Calculated properties

- orthorhombic ZrRuP(010), slab thickness = 3.9 Å: PBE work function 4.08 eV
- ferroelectric orthorhombic HfO₂(100), slab thickness = 7.8 Å: HSE06@PBE ionization energy 8.48 eV